Calculated properties

With PBE, we obtain for an atomically thin sheet of SnSSe (remark: without LO-TO splitting) a highest-frequency Γ mode without LO–TO splitting of 315 cm^-1.
With SevenNet-0 (machine-learned potential), we obtain for Ru8SiGe3 (P-6m2) a formation enthalpy of -0.15 eV per atom.